DFT results

DFT (r2SCAN) gives orthorhombic ZnCoZr (Imma) a ρ of 7.79 g/cm³, a signed distance to the hull of all other phases (positive above) of 76 meV atom⁻¹, an energy of cohesion of 4.18 eV per atom and a total DOS at the Fermi energy of 0.66 per eV per atom.
DFT (r2SCAN) gives hexagonal Sc<sub>2</sub>GeTe (P6<sub>3</sub>/mmc) (spin polarization neglected) a ρ of 5.15 g/cm³, an energy of cohesion of 4.76 eV per atom and a total DOS at the Fermi energy of 0.15 per eV per atom.